First-principles data

We ran r²SCAN on La5Co5Ga (Cmcm) and found that its formation energy from the elements is -0.10 eV/atom.
We ran r²SCAN on Ti3Pd2Al (Cmmm) and found that its formation energy from the elements is -0.53 eV/atom.
When RbKCo2Cl8 (P-1) is calculated with r²SCAN+U+rVV10, the formation energy from the elements is -1.24 eV/atom.
When tetragonal Sc₃TiPd₄ (I4/mmm) is calculated with r²SCAN, the formation energy from the elements is -0.78 eV/atom.
When monoclinic Na₃LiPu₂O₆ (C2/m) is calculated with r²SCAN+U, the formation energy from the elements is -2.64 eV/atom.
We ran r²SCAN on monoclinic Pd₄CuAl (C2/m) and found that its formation energy from the elements is -0.49 eV/atom.
When Ta8NbMo2 (C2/m) is calculated with r²SCAN, the formation energy from the elements is -0.08 eV/atom.
When orthorhombic Ag₅CrBr₈ (Cmmm) is calculated with r²SCAN+U+rVV10, the formation energy from the elements is -0.57 eV/atom.
We ran r²SCAN on YAuZn3 (P21/m) and found that its formation energy from the elements is -0.47 eV/atom.
When Ca3HoSb3 (Cc) is calculated with r²SCAN+rVV10, the formation energy from the elements is -1.28 eV/atom.
We ran r²SCAN+rVV10 on Os2O3F7 (P21/c) and found that its formation energy from the elements is -1.67 eV/atom.
When tetragonal ZnFeSnO₄ (P4₁22) is calculated with r²SCAN+U, the formation energy from the elements is -1.75 eV/atom.
When tetragonal Cs₄K₂CuSi₂O₈ (P4₂/mnm) is calculated with r²SCAN+U, the formation energy from the elements is -2.23 eV/atom.
We ran r²SCAN on hexagonal YMg₃Pd₂ (P6/mmm) and found that its formation energy from the elements is -0.54 eV/atom.
We ran r²SCAN on hexagonal Sm₃BeCrS₇ (P6₃) and found that its formation energy from the elements is -1.90 eV/atom.
We ran r²SCAN on ScPt2Sn (Cmcm) and found that its formation energy from the elements is -0.99 eV/atom.
When hexagonal Zr₄AuZnC₂ (P6̄m2) is calculated with r²SCAN, the formation energy from the elements is -0.67 eV/atom.
When cubic Tl₂UZrO₆ (Fm3̄m) is calculated with r²SCAN, the formation energy from the elements is -2.66 eV/atom.
When tetragonal Sc₂RhIr (P4/mmm) is calculated with r²SCAN, the formation energy from the elements is -1.11 eV/atom.
When orthorhombic SrB₂S₄ (Cccm) is calculated with r²SCAN, the formation energy from the elements is -1.10 eV/atom.
We ran r²SCAN on tetragonal ZrIr₄Ga₃ (P4/mmm) and found that its formation energy from the elements is -0.64 eV/atom.
When tetragonal TlBa₂NbO₆ (I4/m) is calculated with r²SCAN, the formation energy from the elements is -2.60 eV/atom.
When C15H24N2O4 (P1) is calculated with r²SCAN+rVV10, the formation energy from the elements is -0.33 eV/atom.
We ran r²SCAN+rVV10 on monoclinic KAgZnCl₄ (P2₁/m) and found that its formation energy from the elements is -1.46 eV/atom.